Computed values

LDA on PBEsol geometries gives a random distribution of O on the C sublattice of TiC (titanium monocarbide) (Fm-3m) (2.9 per 100 lattice sites, or 6% of the C sites) a density of states at the Fermi level of 0.18 states/(eV atom). r2SCAN-D4//ωB97X-D3(BJ) gives the gas-phase dissociative ionization e⁻ + PdO → Pd + O⁺ + 2 e⁻ (remark: not checked against measurements) a thermochemical threshold energy at 0 K of 16.65 eV. transition-state theory on optB88-vdW//r2SCAN+rVV10 predicts that the reaction C6H6N* + H* → aniline at a full inhibitor layer of aniline (bound by aniline + OH* → C6H6N* + H2O; 4.2 per nm²) on Cu₂O(100) with 5.6 bridging OH/nm² (model of native copper oxide) (1.43 nm² cell) (remark: r2SCAN+rVV10 missed its lab check on layers' densities and losses; a higher saddle may lie on the way) has a Arrhenius activation energy of the forward reaction (250 °C) of 1.29 eV and a log10 of the rate constant of the forward reaction in s⁻¹ (250 °C) of 0.6. rev-vdW-DF2 gives CH₂CHNH₂ on the Si-terminated (111) surface of NiSi₂ (remark: this method missed its lab check on binding energies) a harmonic free energy of adsorption at 10 Pa (200 °C) of 0.37 eV, a harmonic free energy of adsorption at 10 Pa (300 °C) of 0.66 eV and a harmonic free energy of adsorption at 10 Pa (400 °C) of 0.96 eV. PBEsol on HSE06 geometries gives the model's only Si atom bonded to three O and one H in the amorphous SiO2 in a stack of SiO₂ on Si₀.₅Ge₀.₅(001) pseudomorphic to Si (remark: atoms' shifts narrowly missed their lab check; one small model of the interface; the alloy is an ordered stand-in; the frozen core made Si's shifts 12% too large in test molecules; includes this model's interface dipole) an initial-state Si 2p binding-energy shift (relative to the mean line inside the Si0.5Ge0.5) of 1.06 eV. ωB97X-D3(BJ) gives the activated complex in the gas-phase reaction between Al(CH₃)₃ and cyclic OSiH₂OSiH₂OSiH₂ yielding Al(OSiH₂OSiH₂OSiH₂CH₃)(CH₃)₂ (singlet path; second reactant: a molecular model of a siloxane ring of three Si; surface modeled: silica) a Al-C distance (breaking bond) of 2.14 Å, a Al-C Mayer bond order (breaking bond) of 0.53, a Si-O distance (breaking bond) of 1.87 Å, a Si-O Mayer bond order (breaking bond) of 0.61, a Al-O distance (forming bond) of 1.81 Å and a Al-O Mayer bond order (forming bond) of 0.65. B3LYP-D4/C-PCM gives the aqueous cleavage of the Si-O bond of Si(OSiH3)2(CH3)-OSiH3 (a cluster model of a low-k organosilicate) by H2F3⁻ (3 further explicit waters, etchant at 1 mol/L, associative path) (remark: this method missed its lab check) a Gibbs energy rise at 25 °C (between the two points that set ωB97M-V's barrier) of 85.2 kJ/mol. r2SCAN+rVV10 predicts that a regular Al-O bond near the interface of Al2O3 on Al0.25Ga0.75N(0001) (1.6 Å into the amorphous Al2O3 from interface 1, the Ga face, (0001), of Al0.25Ga0.75N against Al2O3, total charge 0, reaction: among the atoms of Al-O + HF, a step that breaks O-Al, Al-F, O-H and Al-F and forms O-H, O-Al, Al-F and Al-F) (remark: one path at one site in one model; a more direct path may be much lower; not checked against measurements) has an energy of the transition state relative to the neutral site alone and HF in the gas of 1.21 eV.